Computed values

With optB86b-vdW, we obtain for YSc2GaC (P4/mmm) a density of states N(E) averaged over approximately EF ± 0.4 eV of 0.404 states/eV per atom.

With rVV10, we obtain for Fe substituting for Pt (next to 1 S, 1 Se and 4 Te) in Pt4SSe4Te3 (P1) (1 in 8) an a-axis lattice constant of 3.888 angstrom, a unit-cell parameter b of 6.688 angstrom, a c of 11.38 angstrom, a mean dopant–neighbour distance over the 6 closest atoms of 2.529 angstrom and a relative variation of the volume per atom of -1.525 %.

Calculations on Sb substituting for Ti in Cs2Ag2TiS4 (P42/mcm) (1 in 4) with r²SCAN yield a net spin magnetisation per cell of 1 μ_B and a largest on-site spin moment of 0.160 μ_B.

Calculations on an Au atom occupying a Ga lattice site (Au_Ga) in cubic spinel ZnGa2O4 (12.5% Au substitution) with DSH (remark: doubtful) yield a calculated largest energy gap near the Fermi level of 3.113 eV.

With LDA+SOC, we obtain for InBi2Se4 (R-3m, No. 166) an E_f of -0.32 eV atom⁻¹.

Calculations on VHf2SeS5 (Cm, No. 8) with r2SCAN+rVV10 yield a magnetic moment per atom of 0.11 Bohr magnetons per atom.

Calculations on the (001) surface of IrIn2O6 (P42/mnm) (14.7 Å film) with r²SCAN yield a ⟨dNN⟩ of 1.962 angstrom, a slab thickness between the outermost nuclei of 12.77 angstrom and a shortest interatomic distance of 1.878 angstrom.

Calculations on La6Mn2InGaS14 (P3, No. 143) with r²SCAN (remark: not the ground state) yield a mh* (harmonic average over directions) of 2.939 m0, a shear modulus (VRH average) of 28.43 GPa, an E_Hill of 72.81 GPa, a largest on-site spin moment of 4.410 μ_B, a mixing energy relative to La3MnGaS7 and La3MnInS7 in the P63 structure of 1.506 meV per atom and a ν_VRH of 0.280.

With GGA-PBEsol, we obtain for a (11-20)-oriented HgIn4As4Se surface (R3m, No. 160) (film thickness 4.3 Å) a valence band maximum below the vacuum level of 5.24 eV.

Calculations on a (100)-oriented PtPd6Au2 surface (C2/m, No. 12) (film thickness 12.5 Å) with r²SCAN yield a ⟨dNN⟩ of 2.729 angstrom, a slab thickness between the outermost nuclei of 11.26 angstrom and a shortest interatomic distance of 2.677 angstrom.

With r²SCAN, we obtain for CaLa4Ag5 (P4/mmm, No. 123) an E_f of -0.27 eV atom⁻¹.

Calculations on a Cu atom occupying a Pd lattice site (Cu_Pd) in ZrPd2Au (I4/mmm, No. 139) (1 out of 16) with HISS yield a density of states N(E) averaged over approximately EF ± 0.4 eV of 0.264 states/eV per atom.

Calculations on a (110)-oriented Rh4CoGa5 surface (P4/mmm, No. 123) (film thickness 4.2 Å) with r²SCAN (remark: doubtful) yield a γ_surf of 1.57 J/m².

Calculations on a Nb atom occupying a Zr lattice site (Nb_Zr) (3-fold site) in Zr3GeN2 (P6_3/mmc, No. 194) (1 out of 18) with r2SCAN+SOC (remark: doubtful: it includes the strain energy of another functional's geometry) yield a substitutional energy of 1.05 eV.

With r2SCAN+rVV10, we obtain for a neutral missing W atom (V_W) (next to 3 S and 3 Te) in WMoSTe3 (P3m1, No. 156) (48-atom supercell, referenced to the pure elements) a defect formation enthalpy ΔHf of 3.08 eV.

Calculations on a neutral missing Ti atom (V_Ti) (site 2 of 2) in ZrTi4NbN6 (P2/m, No. 10) (simulation box of 24 atoms) with GGA-PBEsol yield a density of states N(E) averaged over approximately EF ± 0.4 eV of 0.355 states/eV per atom.